Computed values

Within r²SCAN, CoFe5N6 (C2) is found to have a shear modulus of 57 GPa and a modulus of elasticity in tension of 153 GPa. Within r²SCAN, monoclinic YRh3O6 (C2/m) is found to have a shear modulus of 70 GPa and a modulus of elasticity in tension of 182 GPa. cubic Sb4SiSe4S4 (F-43m) was studied in r²SCAN+U, where its shear modulus equals 7 GPa and its modulus of elasticity in tension equals 21 GPa. Within r²SCAN, Li2MgHfO4 (P2/c) is found to have a shear modulus of 78 GPa and a modulus of elasticity in tension of 191 GPa. Within r²SCAN+rVV10, Hg2GeTe4 (I-4) is found to have a shear modulus of 16 GPa and a modulus of elasticity in tension of 42 GPa. MoO3 (P212121) was studied in r²SCAN, where its shear modulus equals 40 GPa and its modulus of elasticity in tension equals 89 GPa. Within r²SCAN+rVV10, trigonal Ti2SiTe6 (P-31m) is found to have a shear modulus of 15 GPa and a modulus of elasticity in tension of 39 GPa. cubic BaNbF7 (Pa-3) was studied in PBEsol, where its shear modulus equals 24 GPa and its modulus of elasticity in tension equals 60 GPa. Within r²SCAN, Y2W3O12 (P213) is found to have a shear modulus of 17 GPa and a modulus of elasticity in tension of 44 GPa. tetragonal Ni2ZnSi (P4/mmm) was studied in r²SCAN, where its shear modulus equals 70 GPa and its modulus of elasticity in tension equals 185 GPa. MgTaIrZn (F-43m) was studied in r²SCAN, where its shear modulus equals 67 GPa and its modulus of elasticity in tension equals 180 GPa. Within r²SCAN, Sc4InN5 (I4/m) is found to have a shear modulus of 146 GPa and a modulus of elasticity in tension of 355 GPa.